Computed values

At the r2SCAN+rVV10 level, As₂S₃ (space group #185) shows an electrons' least distance to the next band, among the states near their edge of 0.00 eV, an electron mass in the lightest direction of 0.80 mₑ, an electron mass in the heaviest direction of 1.65 mₑ, a distance from the electrons' edge to the other spin's of 0.00 eV, an electrons' distance to the next band at their edge of 0.14 eV and a holes' least distance to the next band, among the states near their edge of 1.01 eV.